First-principles data

Calculations on the (10-11) facet of PtAg2 (P-3m1, trigonal) (4.6 Å slab) with HISS yield a calculated band-gap energy of 0.00 eV.
With DFT-r2SCAN, we obtain for a neutral lanthanum-on-magnesium antisite defect (14-fold site) in Mg3La4Ag (P4/mmm, tetragonal) (supercell size: 32 atoms) an average DOS within approximately ±0.4 eV of the Fermi level of 1.003 states/eV per atom.
With PET-OMAD-S (machine-learned potential), we obtain for the (010) facet of V3Mo (Cmcm, orthorhombic) (4.2 Å slab) a specific surface energy of 2.58 J/m².
With DFT-PBEsol, we obtain for WCo (R-3m) an average DOS within approximately ±0.2 eV of the Fermi level of 1.088 states/eV per atom, a Fermi velocity averaged over the Fermi surface of 4.267 10⁵ m/s, a spin polarisation of the electronic states near the Fermi level of -10.51 % and a max. atomic spin moment ms of 0.506 μB.
Calculations on O substituting for S (2-fold site) in Tl4ZrS4 (C2/m) (1 in 12) with DFT-HSE06 yield a calculated largest Eg near the Fermi energy of 1.756 eV and a calculated occupied-unoccupied gap of 1.756 eV.
With DFT-PBEsol, we obtain for La2PoTe (P4/mmm, tetragonal) a volume of 33.8 Å³/atom.
Calculations on lead incorporated on the germanium sublattice (site 3 of 7) in ordered Sn0.4375Ge0.4375Si0.125 (P3m1, trigonal) (sublattice concentration 1/21) with DFT-PBEsol yield a substitution energy E_sub of 0.65 eV.
Calculations on cadmium incorporated on the zinc sublattice in Cs2ZnPo2 (C2/c, monoclinic) (sublattice concentration 1/6) with DFT-r2SCAN yield a calculated largest Eg near the Fermi energy of 1.906 eV and a calculated occupied-unoccupied gap of 1.906 eV.
Calculations on Ag2CdGeSe3Te (Cm) with GAM (remark: doubtful: it includes the strain energy of another functional's geometry) yield a formation energy from the elements of -0.21 eV/atom.
With MACE-MPA-0 (machine-learned potential), we obtain for chlorine incorporated on the nitrogen sublattice (site 3 of 3) in Ti4Nb2CN5 (C2/m, monoclinic) (sublattice concentration 1/15) a substitution energy E_sub of 3.51 eV.
Calculations on Nb substituting for Hf (site 1 of 2) in Hf3SnS8 (P2/m) (1 in 6) with rVV10 (remark: doubtful) yield a net magnetic moment of the simulation cell (spin only) of 0.103 μB and a max. atomic spin moment ms of 0.033 μB.
Calculations on SnSi5 (P3m1, trigonal) with DFT-HSE06 yield an average DOS within approximately ±0.4 eV of the Fermi level of 0.052 states/eV per atom.
With r²SCAN+rVV10, we obtain for Co substituting for V in A15 V3Pd (Pm-3n) (1 in 24) a substitution energy E_sub of 0.51 eV.
Calculations on a neutral Cu vacancy in YCuSi (P63/mmc) (24-atom cell) with DFT-r2SCAN yield an average DOS within approximately ±0.4 eV of the Fermi level of 0.380 states/eV per atom.
With PET-MAD-S 1.6 (machine-learned potential), we obtain for the (110) facet of V5Cr4 (I4/mmm, tetragonal) (6.1 Å slab) a specific surface energy of 3.17 J/m².
With DFT-PBEsol, we obtain for Mg substituting for Zn in CdHg2ZnTe4 (P-42m) (1 in 4) a substitution energy E_sub of -0.84 eV.